DFT results

With r²SCAN+rVV10, we obtain for a Mg atom (bonded to 5 C, and to 2 Ni and Al of the surface) of adsorbed MgCp2 (with a ligand detached from its metal) on clean NiAl(110) slab (at a coverage of 1.08/nm²) (remark: partly dissociated, with a bond stretched by over 18%) a Mg-C bond length (min) of 2.36 angstrom, a largest bonded Mg–C distance of 2.44 angstrom, a shortest Mg(adsorbate)–Ni(surface) bond length of 2.65 angstrom, a maximum bond length r_max(Mg–Ni_surf) of 2.87 angstrom, a Mg–Al bond length to the surface of 2.93 angstrom and a height above the topmost non-hydrogen atom of the adsorbate-free surface of 2.2 angstrom.